Computed values

β-silicon nitride, Tc_Si, in its lowest form at each charge by DD-r2SCAN (remark: the supercell may bias an open shell's anisotropy; not checked against measurements) => lowest principal value of the elastic dipole (positive if it expands the crystal) (charge 0) 6.3 eV, middle principal value of the elastic dipole (positive if it expands the crystal) (charge 0) 14.5 eV, highest principal value of the elastic dipole (positive if it expands the crystal) (charge 0) 17.9 eV